Calculated properties

wurtzite AlN with Ca on 8.33% of the cation sites and Hf on 8.33% of the cation sites (stress-free, one quasi-random Al40Ca4Hf4N48 cell) was studied in r2SCAN+rVV10, where its mean Bader charge of Al equals 2.49 e, its mean Bader charge of Ca equals 1.43 e, its mean Bader charge of Hf equals 2.33 e and its mean Bader charge of N equals -2.39 e.
Within HSE06-D3(BJ)//r2SCAN+rVV10, the reaction O-H* + AlMe3 → O-AlMe2* + CH4 (first ligand exchange) on Si(100)-(2×1), with one OH and one H on each dimer, and every OH on the same side of the row (1.18 nm² cell) (remark: its k-points omit Γ, so the gap may be too wide) is found to have a calculated gap of the thin slab with its surface states (before the step) of 1.99 eV, a highest occupied level of the slab (before the step, relative to vacuum) of -5.25 eV, a lowest unoccupied level of the slab (before the step, relative to vacuum) of -3.26 eV, a calculated gap of the thin slab with its surface states (at the transition state) of 1.99 eV, a calculated gap of the thin slab with its surface states (after the step, with any gaseous product gone) of 1.97 eV and a highest occupied level of the slab (after the step, with any gaseous product gone, relative to vacuum) of -5.54 eV.
Within transition-state theory on r2SCAN+rVV10 (no better than guessing on published processes), the initial uptake of MoO2Cl2 after the inhibitor butylphosphonic acid (100 Pa; a layer with a one-molecule gap in each cell wherever it stays) on clean Mo(110) surface versus an a-HfO2 surface with 6.7 OH groups per nm² (precursor at 10 Pa) (remark: this method missed its lab check on sticking probabilities; first steps on ideal surfaces, not a film's selectivity; one patch of a glass that a learned potential made; the limits are for a further step that takes 1 s or no time; this approach missed its lab check on selectivity; uptake on HfO2 is rough) is found to have a lower limit of log10 of the uptake rate on Mo(110) over that on HfO2 (250 °C) of -7.9 and a upper limit of log10 of the uptake rate on Mo(110) over that on HfO2 (250 °C) of -5.2.
A freestanding 1.13-nm-thick (110)-oriented thin film of MoSi2 [I4/mmm, No. 139] (5 atomic layers, with 5.6 O atoms/nm² adsorbed in an ordered layer on the top face, 300 K, current along [1-1-1]) was studied in RPBE on rescaled r2SCAN geometries (remark: not checked against measurements), where its ballistic conductance per width equals 3.88 G₀/nm, its ballistic conductance per cross-sectional area equals 0.263 ×10¹⁵ S/m², its ratio to the bulk's ballistic conductance per area equals 1.81, its ratio to the bulk's conductivity (at the same constant relaxation time) equals 1.04 and its ratio to the clean film's ballistic conductance (along the same crystal direction) equals 0.809.
Within r2SCAN+rVV10, a free-standing wurtzite (P6_3mc) AlN(0001) slab with 4 cation layers (2×2 cell, with 3 × (F⁻ added on the positive face and H⁺ added on the negative face) per 33 Å² cell) (remark: not checked against measurements) is found to have a mean bond length of F bound to 1 cation (at the polarization's positive face) of 1.66 Å, a mean Bader charge of F bound to 1 cation (at the polarization's positive face) of -0.86 e, a mean bond length of F bound to 2 cations (at the polarization's positive face) of 1.91 Å, a mean Bader charge of F bound to 2 cations (at the polarization's positive face) of -0.89 e, a mean bond length of N bound to 4 cations (at the polarization's positive face) of 1.89 Å and a mean Bader charge of N bound to 4 cations (at the polarization's positive face) of -2.39 e.
Al(CH3CH(CH2)CH3)Cl2 adsorbed on Al/Ni-terminated NiAl(110) was studied in r2SCAN+rVV10//rev-vdW-DF2 (remark: the same calculation in rev-vdW-DF2 missed its lab check), where its adsorption energy (negative if bound) equals -1.92 eV and its formation energy (against Al(s), CH4(g), HCl(g) and H2(g)) equals -1.28 eV.
Within LAK on r2SCAN geometries, a Zn atom (bonded to 5 O; to 4 O without the defect; 3.62 Å from the defect) at an O vacancy holding one H (charge +1; as H on metal; the missing O was bonded to 1 In and 2 Ga; nearest metals Ga at 1.8 Å, In at 2.2 Å, Ga at 2.9 Å, Ga at 3.4 Å and Ga at 3.6 Å) in amorphous In-Ga-Zn oxide (In:Ga:Zn = 2:3:1) (remark: such values missed their lab check; a learned potential made the glass; includes a lasting rearrangement of the glass) is found to have a quadrupole coupling C_Q of ⁶⁷Zn of -13.4 MHz.
cyclo[CH2CH2CH2CH2CH] adsorbed on Si-terminated HfSi(210) (axes b < c < a) was studied in RPBE//rev-vdW-DF2 (remark: the same calculation in rev-vdW-DF2 missed its lab check), where its formation energy (against CH4(g) and H2(g)) equals 5.25 eV.
Within harmonic transition-state theory on RPBE//rev-vdW-DF2, Al(CH3)2Cl* dissociation to Al(CH3)2* + Cl* over Cu-precovered (21.9 nm⁻²), Al-terminated θ-CuAl2(001) (1.46 nm² cell) (remark: the surface itself rearranges; the layer rearranges into a lower form than its reference; an adsorbed state may be short-lived; the layer has a lower arrangement that the search missed; the barrier may be too high, as the path starts above the reactants' lowest state; counts from the reactant's rearranged layer; the top may be too high, as its layer is in a higher form than the reactant's; the layer is metastable) is found to have a log10 of the backward rate constant in s⁻¹ (300 °C, per site at unit coverages) of 0.9.
Within rev-vdW-DF2, *Al(N(CH3)2)(acac) → *Al(acac) + *N(CH3)2 over IrAl(110) (Al/Ir termination, acac = acetylacetonate) (acac: acetylacetonate) (remark: this method missed its lab check) is found to have an activation barrier from the adsorbed reactant of 1.14 eV.
An In atom (bonded to 6 O at 2.11 to 2.30 Å) in In2O3 in the amorphous state (defect-free, quenched sample 3) was studied in LAK on r2SCAN geometries (remark: such values missed their lab check, which had only other elements; a learned potential made the glass; the sign means little, as η is near 1), where its quadrupole coupling C_Q of ¹¹⁵In equals -161 MHz.
wurtzite-structure GaN with 41.7% of its cation sites occupied by Sc ((0001) film at -2% biaxial strain, one quasi-random Ga28Sc20N48 cell) was studied in DFT (LDA) (remark: not checked against measurements), where its static permittivity perpendicular to c (at fixed strain) equals 10.94 and its static permittivity along c (at fixed strain) equals 12.86.
a 6-atom Co cluster on monolayer WS2 (lowest flat-lying form) was studied in r2SCAN+rVV10, where its shortest Co-Co distance within the cluster equals 2.33 Å, its shortest distance to a surface S atom equals 2.20 Å, its net Bader charge on the cluster equals 1.05 e, its net Hirshfeld spin moment on the cluster equals 12.0 μB and its adhesion energy against the free cluster frozen in this shape (positive if bound) equals 4.37 eV.
Within DFT-HSE06, polar orthorhombic (Pca21) ZrO2 with Pb on 3.12% of the cation sites and compensating vacancies on 1.56% of the O sites (stress-free, one quasi-random Zr31PbO63 cell, single domain, axis 1 the long one and 3 along the polarization as counted from fluorite) (remark: not checked against measurements) is found to have a piezoelectric constant d33 of -1.2 pm/V, a piezoelectric constant d31 of -4.5 pm/V, a piezoelectric constant d32 of -3.2 pm/V, a piezoelectric constant d15 of -4.3 pm/V, a piezoelectric constant d24 of 7.3 pm/V and a piezoelectric constant d33,f of a clamped film (along c) of -3.38 pm/V.
the breaking of the Si-N bond in a cluster model of SiBN, Si(OH)3-NHBH2, on reaction with OH⁻ in the aqueous phase (3 further explicit waters, etchant at 1 mol/L, associative path) was studied in ωB97M-V/C-PCM//B3LYP-D4 (remark: this method missed its lab check; ωB97M-V's Si-N barriers are far below those from measured etch rates), where its Gibbs energy barrier at 25 °C (largest rise from the reactants or any minimum reached first) equals 63.7 kJ/mol and its log10 of the Eyring rate per bond in s⁻¹ (25 °C, 1 mol/L of etchant) equals 1.6.
A Zn atom (bonded to 4 O; 3.57 Å from the defect) at an O vacancy (charge 0; the missing O was bonded to 2 In and 2 Zn; nearest metals In at 1.7 Å, Zn at 1.8 Å, In at 2.4 Å, Ga at 3.0 Å and Zn at 3.5 Å) in amorphous InGaZnO4 was studied in LAK on r2SCAN geometries (remark: such values missed their lab check; a learned potential made the glass; includes a lasting rearrangement of the glass), where its quadrupole coupling C_Q of ⁶⁷Zn equals 17.5 MHz.